DFT results

Crystal & Space group & Case & Functional & Remark & Result \\
\hline
SiO$_2$ (amorphous, Si-CH$_3$ coverage 4.1 nm⁻²) & - & C atom (in C5H2F6O2; bonded to 2 C and O) of reacted hexafluoroacetylacetone (enol) (turned into C6H5F6O2 (with CH3 from the slab, on Si)), at a coverage of 0.69/nm² & r2SCAN ΔSCF on r2SCAN+rVV10 geometries & its lab check passed, but had no case like this; one small patch, and a learned potential made the glass; other products may be lower & C 1s XPS peak position on a binding-energy scale zeroed at the adsorbate-free surface's vacuum level and calibrated with one measured line 292.04 eV \\
gaseous GaH & - & name: gallium monohydride & ωB97M-V//ωB97X-D3(BJ) & - & vertical ionisation energy (VIE) 8.46 eV \\
gas-phase reaction LaCp3(NMe3) → LaCp3 + NMe3 & - & - & a collision-limit estimate on PBE0-D3(BJ) & not checked against measurements; at the collision or kT/h limit & maximum possible log10 k∞ at 400 °C, k∞ in s⁻¹ 13.1 \\
the reaction cyclo[CH(CH2CH3)CH2CH2CH2CH2CH2]* → cyclo[C(CH2CH3)CH2CH2CH2CH2CH2]* + H* on Mo(110) & - & - & RPBE//rev-vdW-DF2 & - & transition-state energy referenced to the vapor-phase reactant 1.93 eV \\
O_i in a-Ga-Zn-O (Ga:Zn = 5:1) & - & site that at defect charge 0 hosts a peroxo group, with two O–Ga bonds of 2.06 and 2.07 Å from one O and two of 1.93 and 2.06 Å from the other & r2SCAN & a learned potential made the glass; not checked against measurements, and a related check on crystals missed; a single hole may be bound too weakly; one site in one model & acceptor level (0/-1) below E$_c$ 1.05 eV; double acceptor level (-1/-2) below E$_c$ 1.76 eV; acceptor level (0/-1) above E$_v$ 1.07 eV; double acceptor level (-1/-2) above E$_v$ 0.36 eV \\
InP (F-43m) with Mg on 1.56% of the In sites (3.1×10²⁰ cm⁻³) & - & periodic array of neutral dopants, at the undoped r2SCAN+rVV10 lattice, no spin-orbit coupling & LAK on r2SCAN geometries & not checked against measurements & dopant scattering strength for holes 0.16 eV from the band edge at scattering vector 0.46 Å⁻¹, as rms matrix element times cell volume 23 eV Å³ \\
amorphous InGaZnO4 & - & O atom (bonded to 3 Ga at 1.85 to 1.90 Å), defect-free, quenched sample 2 & r2SCAN & such values missed their lab check; a learned potential made the glass & ¹⁷O NMR quadrupolar coupling parameter C_Q 4.02 MHz; quadrupole asymmetry parameter η 0.12 \\
AlAs & - & La dopant on an Al site, neutral, defect concentration 1 × 10²⁰ cm⁻³ & r2SCAN + T-matrix and Boltzmann transport & this method missed its lab check & mean inverse phonon lifetime at 0.5 THz from defect-induced force-constant changes alone 0.31 ns⁻¹; mean inverse phonon lifetime at 1 THz from defect-induced force-constant changes alone 14 ns⁻¹; mean inverse phonon lifetime at 1.5 THz from defect-induced force-constant changes alone 360 ns⁻¹; mean inverse phonon lifetime at 2 THz from defect-induced force-constant changes alone 64 ns⁻¹; mean inverse phonon lifetime at 3 THz from defect-induced force-constant changes alone 75 ns⁻¹; mean inverse phonon lifetime at 4 THz from defect-induced force-constant changes alone 59 ns⁻¹ \\
F⁻-assisted hydrolysis of the Ge–Si bond in GeH$_2$(SiH$_3$)-SiH$_3$ (SiGe cluster model) in aqueous solution & - & direct mechanism with no adduct intermediate, 3 additional explicit waters, etchant concentration 1 mol/L & ωB97M-V/C-PCM//B3LYP-D4 & this method missed its lab check & Gibbs free energy of association of the separated reactants into the reactant complex at 25 °C 33.6 kJ mol⁻¹; ΔG(separated reactants → intermediate) at 25 °C, with the bond cleaved and a new substituent on the central atom 164.8 kJ mol⁻¹; ΔG$_{PC}$ relative to isolated reactants (T = 25 °C) 42.3 kJ mol⁻¹ \\
gaseous TeO3 & - & name: tellurium trioxide & ωB97M-V//ωB97X-D3(BJ) & not checked against measurements & vertical ionisation energy (VIE) 12.37 eV; EA_v 2.53 eV \\
SiH$_2$CH$_2$CHCH$_2$_ad → SiHCH$_2$CHCH$_2$_ad + H_ad on δ-Ni$_2$Si (100) (Ni-terminated, axes b < a < c) & - & - & r2SCAN+rVV10//rev-vdW-DF2 & the same calculation in rev-vdW-DF2 missed its lab check; the top lies below the separated reactants or products & activation energy (E$_a$) relative to the adsorbed reactant state 0.45 eV \\
AuAl$_2$ & Fm$\bar{3}$m & $\mathrm{Cl_{i}}$ migration & r2SCAN+rVV10 + harmonic transition-state theory on rescaled r2SCAN geometries and vibrations & not checked against measurements; the barrier differs much at the rougher settings that chose the path; most of the impurity would be trapped at vacancies, so a measured diffusivity would be lower; reaching this path from the most stable site may cost more & base-10 logarithm of the diffusivity D (m²/s) at 100 °C -11.8; base-10 logarithm of the diffusivity D (m²/s) at 400 °C -10.0; base-10 logarithm of the diffusivity D (m²/s) at 800 °C -9.1; diffusion E$_a$ (local Arrhenius slope, 400 °C) 0.31 eV; log10 of the diffusion pre-exponential factor D$_0$ (m²/s) at 400 °C -7.6 \\
pristine W(110) & - & C atom (in C4H9S; bonded to 2 H and 2 C; one of 2 alike) of reacted BuSH (split into C4H9S (on W) and H (on W)), at a coverage of 0.88/nm² & r2SCAN ΔSCF on r2SCAN+rVV10 geometries & not checked against measurements; other products may be lower & core-level C 1s binding-energy shift (relative to C bonded to 2 H and 2 C in gaseous BuSH, 1.52 and 1.53 Å from its heavy neighbours, after adding the adsorbate-free surface's work function) -0.97 eV; initial-state part of the C 1s shift (relative to C bonded to 2 H and 2 C in gaseous BuSH, 1.52 and 1.53 Å from its heavy neighbours, after adding the adsorbate-free surface's work function) 1.20 eV; final-state (screening) part of the C 1s shift (relative to C bonded to 2 H and 2 C in gaseous BuSH, 1.52 and 1.53 Å from its heavy neighbours, after adding the adsorbate-free surface's work function) -2.17 eV \\
amorphous indium gallium zinc oxide with an atomic ratio of In:Ga:Zn = 2:1:1 & - & O atom (bonded to 2 In and 1 Zn; 3.33 Å from the defect) at an O vacancy (charge 0; the missing O was bonded to 4 In; nearest metals In at 1.9 Å, In at 2.2 Å, In at 2.6 Å, In at 2.7 Å and Zn at 3.2 Å) & HSE06 on r2SCAN geometries & such values missed their lab check; a learned potential made the glass & ¹⁷O NMR quadrupolar coupling parameter C_Q 3.02 MHz \\
*AlH(N(CH$_3$)$_3$) → *Al(N(CH$_3$)$_3$) + *H step on ruthenium (0001) & - & - & rev-vdW-DF2 & - & length of the breaking Al-H bond in the transition state 2.52 Å; abs(ν$_{imag}$) at the TS, rigid slab 434 cm⁻¹; net QTAIM charge on the adsorbate in the transition state 1.39 e; zero-point energy contribution to the forward activation barrier -0.06 eV \\
the reaction CC(O)C(O)O* → CCO* + CO2* on Cu(111) & - & - & RPBE//rev-vdW-DF2 & not checked against measurements & surface reaction energy ΔE, each adsorbate in its own cell -2.22 eV \\